* Sn$_2$SiGe in P2/c, 2/2 superlattice: r2SCAN average distance between Ge and its 4 nearest neighbours 2.611 angstrom, average distance between Si and its 4 nearest neighbours 2.540 angstrom